Calculated properties

TM gives a neutral Al vacancy in GaAlS2Se (Cm) (30-atom cell) a calculated maximum bandgap in the neighbourhood of the Fermi energy of 0.907 eV and a calculated electronic gap between occupied and empty levels of 0.000 eV.
r2SCAN+D3(BJ) gives an antimony-for-selenium substitution (Sb_Se) (3-fold site) in CuLaSe2 (No. 14) (1 out of 16) (remark: doubtful: it includes the strain energy of another functional's geometry) a substitutional energy of 2.26 eV.
LDA predicts that Se substituting for Te (site 5 of 6) in Mg2Cd5STe6 (Cm) (1 in 12) (remark: doubtful: it includes the strain energy of another functional's geometry) has a substitutional energy of -0.37 eV.
PBEsol gives a scandium-for-yttrium substitution (Sc_Y) (next to 1 Bi, 2 P and 3 Te) in BiY6P2Te3 (No. 2) (1 out of 18) a substitutional energy of 0.57 eV.